Simulation summary

Crystal	Symmetry	Method	Remark	Energy relative to the composition-weighted average of PbNbO₃ and PbZrO₃ in their Pm3̄m forms [meV/atom]
Nb1 O6 Pb2 Zr1	Fm3̄m	DFT (PBEsol)	doubtful: the cell and its end members may not have kept one structure	10.44